Computed values

We ran HSE06 on r2SCAN geometries on Te-substituted AlN (P63mc, N-site dopant fraction 6.25%, dopant concentration 3.0×10²¹ cm⁻³) (periodically repeated neutral dopants, lattice constants fixed at the undoped r2SCAN values, no SOC) (remark: not checked against measurements; the structure may be peculiar to so small a cell) and found that its computed gap between occupied and unoccupied bands of the doped supercell at the sampled k-points is 1.565 eV.